Computed values

Formula  Space group  System  Functional  Remark  Result  lab value
ScZr2N3I2  R3m  -  r2SCAN+rVV10  -  bulk modulus 64 GPa  -
Sr₃GaO₂  P2₁/m, no. 11  -  r2SCAN meta-GGA  -  net moment 0.00 μB/atom  -
V₂CuSn  Imm2, no. 44  -  r2SCAN meta-GGA  -  net moment 0.02 μB/atom  -
Ca₂Fe₂O₅  P3̄m1, no. 164  -  r2SCAN+U  -  largest atomic moment 3.70 μB; magnetisation 0.00 T; lead of parallel spins over the best other order -118.1 meV per magnetic atom  Ca2Fe2O5 (Pnma): ordered moment = 4.5 μB (for Fe, 4.2 K)
D03 Fe3Ga  Fm-3m  -  r2SCAN meta-GGA  -  density 8.10 g/cm³; energy above competing phases 65 meV/atom; cohesive energy 4.27 eV/atom; states at Fermi level 1.19 per eV per atom  -
Zr4Sb2O13  C2/c  -  r2SCAN meta-GGA  -  net moment 0.00 μB/atom  -
HfZrSnO₅  P2₁/c, no. 14  -  r2SCAN+rVV10  -  volume 13.4 Å³/atom  -
Al₂RhSe₅  P2₁/m, no. 11  -  r2SCAN+rVV10  -  net moment 0.00 μB/atom  -
BaInBi  P3m1, no. 156  (011̄1) face  r2SCAN+rVV10  may be polar  surface energy 0.53 J/m2  -
ScTi₂N  Cmmm, no. 65  -  r2SCAN meta-GGA  -  energy of formation -1.02 eV/atom  -
Y₂MnBBi  P1̄, no. 2  -  r2SCAN+rVV10  -  volume 22.5 Å³/atom  -
Ni₆Si₂B  P6̄2m, no. 189  (112̄1) face, nonmagnetic calculation  r2SCAN meta-GGA  -  surface energy 2.09 J/m2  -